At the DFT-LDA level, Hf3Te2Se (C2/m) shows a density of states within about 0.4 eV of the Fermi level of 0.614 states/eV per atom.
At the DFT-LDA level, Sn4Cd2S3Te3 (P3m1) shows a density of states within about 0.4 eV of the Fermi level of 0.166 states/eV per atom.
According to DFT-LDA, trigonal Pt3 Se8 Sn1 (P$\bar{3}$m1) has a density of states within about 0.4 eV of the Fermi level of 0.205 states/eV per atom.
At the v2-sregTM level, rhombohedral Co6 Ta7 (R$\bar{3}$m) shows a density of states within about 0.4 eV of the Fermi level of 1.001 states/eV per atom.
At the r2SCAN meta-GGA level, Np3Se4 (I-43d) (+2.4% uniaxial strain along [001]) shows a density of states within about 0.4 eV of the Fermi level of 0.562 states/eV per atom, a spin polarisation near the Fermi level of 74.37 % and a largest spin moment on one atom of 4.106 μB.
At the DFT (PBEsol) level, MnFeCo4Ga2 (R3m) (R3m order with 75% unlike pairs) shows a density of states within about 0.4 eV of the Fermi level of 0.568 states/eV per atom, a spin polarisation near the Fermi level of 28.24 %, a largest spin moment on one atom of 2.787 μB and an energy relative to the R-3m order with 100% unlike pairs of 24.45 meV/atom.
At the HSE06 hybrid DFT level, monoclinic Cu4 Ge1 Si1 Te6 (Cm) ((100) plane strained biaxially by -2.4%, remaining dimensions unchanged) shows a density of states within about 0.4 eV of the Fermi level of 0.086 states/eV per atom, an energy relative to the unstrained cell of 13.14 meV/atom and a mean in-plane stress, positive in tension of -3.484 GPa.
According to DFT-LDA, trigonal Mo1 Re1 S4 (P$\bar{3}$m1) (pressure: 1 GPa) has a density of states within about 0.4 eV of the Fermi level of 0.556 states/eV per atom.
According to HSE06 hybrid DFT, trigonal Ba2 Fe3 O9 Sr1 (P$\bar{3}$m1) ([11$\bar{2}$0], [1$\bar{1}$00] shear strain component = +2.25%) (remark: doubtful: the cells may differ in a second way, such as a distortion that only some of them made, so their differences needn't come from the stated change) has a density of states within about 0.4 eV of the Fermi level of 0.073 states/eV per atom, a spin polarisation near the Fermi level of 98.70 % and a largest spin moment on one atom of 3.613 μB.
According to BEEF-vdW, tetragonal B1 Fe2 Ni1 (I$\bar{4}$) (uniaxial strain ε = +1% along [001]) has a density of states within about 0.4 eV of the Fermi level of 0.837 states/eV per atom, a spin polarisation near the Fermi level of -43.14 % and a largest spin moment on one atom of 2.322 μB.
At the DFT (PBEsol) level, orthorhombic Au1 Cu8 Pd5 (Amm2) (pressure: 5 GPa) shows a density of states within about 0.4 eV of the Fermi level of 0.431 states/eV per atom.
According to DFT (PBEsol), CrTiN2 (Cm) has a density of states within about 0.4 eV of the Fermi level of 0.501 states/eV per atom and a largest spin moment on one atom of 1.840 μB.
At the mBEEF level, Ti2TaAlIr4Co8 (Fmm2) shows a density of states within about 0.4 eV of the Fermi level of 0.607 states/eV per atom, a spin polarisation near the Fermi level of -47.48 % and a largest spin moment on one atom of 1.742 μB.
According to r2SCAN+rVV10, Co3RuNi4Si4 (P-1) (remark: doubtful: the cells may be in different spin or electronic states, so their differences needn't come from the stated change) has a density of states within about 0.4 eV of the Fermi level of 0.764 states/eV per atom.
At the DFT (PBEsol) level, monoclinic Bi3 Li1 O8 (C2/m) shows a density of states within about 0.4 eV of the Fermi level of 0.142 states/eV per atom.
According to r2SCAN meta-GGA, tetragonal Co1 Fe6 Mn2 Ni3 (P4mm) has a density of states within about 0.4 eV of the Fermi level of 0.785 states/eV per atom, a spin polarisation near the Fermi level of -27.01 % and a largest spin moment on one atom of 2.871 μB.
At the SCAN+rVV10 level, tetragonal B3 Cr5 (I4/mcm) ((001) in-plane biaxial strain of -1.5%) shows a density of states within about 0.4 eV of the Fermi level of 0.726 states/eV per atom, an energy relative to the unstrained cell of 8.576 meV/atom and a mean in-plane stress, positive in tension of -10.07 GPa.
At the DFT-LDA level, monoclinic S5 Se3 Sn2 Ta1 Ti1 (Pm) shows a density of states within about 0.4 eV of the Fermi level of 0.304 states/eV per atom.
According to HSE06+D3(BJ), trigonal S7 Se1 Sn2 Ta2 (P3m1) (pressure: 1 GPa) has a density of states within about 0.4 eV of the Fermi level of 0.231 states/eV per atom.
According to r2SCAN meta-GGA, orthorhombic Fe1 Ga1 Mo1 (Imm2) (↑↑↓ spin order) (remark: doubtful: it relaxed to a cell whose proportions differ from the given one's by over 8%) has a density of states within about 0.4 eV of the Fermi level of 0.580 states/eV per atom, a spin polarisation near the Fermi level of -3.50 %, a largest spin moment on one atom of 2.235 μB and an energy relative to the parallel start of -75.19 meV per Fe atom.
At the r2SCAN meta-GGA level, tetragonal Co1 Ir9 Ru2 (P4/mmm) shows a density of states within about 0.4 eV of the Fermi level of 0.879 states/eV per atom and a spin polarisation near the Fermi level of -5.00 %.
According to r2SCAN meta-GGA, tetragonal Pd9 Ta2 V1 (P4/mmm) has a density of states within about 0.4 eV of the Fermi level of 0.696 states/eV per atom and a spin polarisation near the Fermi level of 45.75 %.
According to SCAN+rVV10, orthorhombic Al2 Cu3 Zn1 (Imma) has a density of states within about 0.4 eV of the Fermi level of 0.179 states/eV per atom.
At the HSE06 hybrid DFT level, tetragonal Ga4 Hg1 In1 S8 (P$\bar{4}$2m) (constrained to the HgInGa$_{4}$Se$_{8}$ lattice) shows a density of states within about 0.4 eV of the Fermi level of 0.208 states/eV per atom.
At the r2SCAN+rVV10 level, hexagonal Ba3 Mn2 O3 S4 (P6$_{3}$) shows a density of states within about 0.4 eV of the Fermi level of 0.181 states/eV per atom, a spin polarisation near the Fermi level of 99.19 % and a largest spin moment on one atom of 3.822 μB.
According to vdW-DF2, Ni2AgCuIn8 (P422) has a density of states within about 0.4 eV of the Fermi level of 0.533 states/eV per atom.
According to DFT (PBEsol), orthorhombic Fe2 Pd3 (Cmcm) (parallel spins) has a density of states within about 0.4 eV of the Fermi level of 0.906 states/eV per atom, a spin polarisation near the Fermi level of -64.60 % and a largest spin moment on one atom of 2.958 μB.
At the SCAN+rVV10 level, SrMoW5S8 (P1) (at 10 GPa) shows a density of states within about 0.4 eV of the Fermi level of 0.444 states/eV per atom.
At the DFT (PBEsol) level, orthorhombic Ga6 Zr5 (Cmmm) shows a density of states within about 0.4 eV of the Fermi level of 0.585 states/eV per atom.
According to HISS, Ta3Pb (I-42m) has a density of states within about 0.4 eV of the Fermi level of 0.422 states/eV per atom.
According to r2SCAN meta-GGA, Cd4MnPd5 (P4/mmm) (spins ferromagnetic) has a density of states within about 0.4 eV of the Fermi level of 0.290 states/eV per atom, a spin polarisation near the Fermi level of -8.73 % and a largest spin moment on one atom of 3.980 μB.
According to DFT (PBEsol), monoclinic Nb3 Ta8 (C2/m) ((001) in-plane biaxial strain of -1%) has a density of states within about 0.4 eV of the Fermi level of 1.325 states/eV per atom, an energy relative to the unstrained cell of 3.098 meV/atom and a mean in-plane stress, positive in tension of -2.758 GPa.